Simulation summary

Y4O [Pm-3m, cubic], F at the O position (FO), 1 in 8 by HISS => density of states within about 0.4 eV of the Fermi level 1.085 states/eV per atom
ordered Sn0.1875Si0.3125Ge0.5 [R3m, rhombohedral], P at the Ge position (PGe) (site 4 of 8), 12.5% P by r²SCAN => density of states within about 0.4 eV of the Fermi level 0.105 states/eV per atom